Calculated properties

Q: What does r2SCAN give for TlCd₂NpO₆ (No. 146)?
A: The shortest Np–O bond length is 2.02 Å, the shortest Cd–O bond length is 2.24 Å and the shortest Tl–O bond length is 2.54 Å.